When Sc4SiGe3 (Cm, no. 8) is calculated with DFT-r2SCAN, the crystal density is 4.689 g cm⁻³, the mean distance to the closest neighbouring atom is 2.654 Å, the length of lattice vector a is 8.034 Å, the cell parameter along the b axis is 7.479 Å, the c is 5.406 Å and the β (conventional cell) is 111.8 degrees.

When EuCa2SnPb3 (C2/c, no. 15) is calculated with DFT-PBEsol, the crystal density is 7.343 g cm⁻³, the mean distance to the closest neighbouring atom is 3.111 Å, the length of lattice vector a is 6.487 Å, the cell parameter along the b axis is 20.93 Å, the c is 6.485 Å and the β (conventional cell) is 92.58 degrees.

When W3NbMo2Pt2 (I2_12_12_1, no. 24) is calculated with DFT-PBEsol, the crystal density is 16.43 g cm⁻³, the mean distance to the closest neighbouring atom is 2.761 Å, the length of lattice vector a is 5.629 Å, the cell parameter along the b axis is 5.629 Å, the c is 15.64 Å and the average distance d_avg from Mo to the 12 nearest atoms is 2.793 Å.

When Pd7PtSn (Fmm2, no. 42) is calculated with DFT-r2SCAN, the crystal density is 12.63 g cm⁻³, the mean distance to the closest neighbouring atom is 2.778 Å, the length of lattice vector a is 3.987 Å, the cell parameter along the b axis is 11.71 Å, the c is 11.93 Å and the average distance d_avg from Pd to the 12 nearest atoms is 2.796 Å.

When HfTaSb2 (P2_1, no. 4) is calculated with DFT-r2SCAN, the crystal density is 11.99 g cm⁻³, the mean distance to the closest neighbouring atom is 2.839 Å, the length of lattice vector a is 5.506 Å, the cell parameter along the b axis is 5.508 Å, the c is 5.507 Å and the β (conventional cell) is 91.01 degrees.

We ran DFT-r2SCAN on NaLiO2 (Cm) and found that its crystal density is 2.544 g cm⁻³, its mean distance to the closest neighbouring atom is 1.845 Å, its average distance d_avg from Li to the 5 nearest atoms is 2.013 Å and its average distance d_avg from Na to the 5 nearest atoms is 2.355 Å.

We ran DFT-PBEsol on Ra2NaAg3Si2S8 (P2, no. 3) and found that its crystal density is 4.969 g cm⁻³, its mean distance to the closest neighbouring atom is 2.387 Å, its length of lattice vector a is 6.740 Å, its cell parameter along the b axis is 8.128 Å, its c is 6.779 Å and its β (conventional cell) is 90.08 degrees.

We ran r2SCAN+D3(BJ) on Sc6Si2GeBr6 (C2/m, no. 12) and found that its crystal density is 3.990 g cm⁻³, its mean distance to the closest neighbouring atom is 2.719 Å, its length of lattice vector a is 6.639 Å, its cell parameter along the b axis is 11.50 Å, its c is 9.826 Å and its β (conventional cell) is 103.0 degrees.

We ran DFT-r2SCAN on Ag3Pt2Cu3 (C2/m, no. 12) and found that its crystal density is 12.70 g cm⁻³, its mean distance to the closest neighbouring atom is 2.700 Å, its length of lattice vector a is 9.388 Å, its cell parameter along the b axis is 5.592 Å, its c is 5.400 Å and its β (conventional cell) is 123.5 degrees.

When Ag2SiSeTe2 (Cmc21) is calculated with DFT-HSE06, the crystal density is 5.600 g cm⁻³, the mean distance to the closest neighbouring atom is 2.512 Å, the length of lattice vector a is 13.20 Å, the cell parameter along the b axis is 7.549 Å, the c is 6.878 Å and the average distance d_avg from Si to the 4 nearest atoms is 2.431 Å.

We ran rev-vdW-DF2 on Zn2HgSe3 (P1) and found that its crystal density is 6.924 g cm⁻³, its mean distance to the closest neighbouring atom is 2.489 Å, its length of lattice vector a is 4.058 Å, its cell parameter along the b axis is 7.210 Å, its c is 10.12 Å and its average distance d_avg from Hg to the 2 nearest atoms is 2.601 Å.

We ran DFT-HSE06 on ZnCd7S2Se4Te2 (Imm2) and found that its crystal density is 5.357 g cm⁻³, its mean distance to the closest neighbouring atom is 2.599 Å, its length of lattice vector a is 8.650 Å, its cell parameter along the b axis is 8.694 Å, its c is 12.26 Å and its average distance d_avg from Cd to the 4 nearest atoms is 2.680 Å.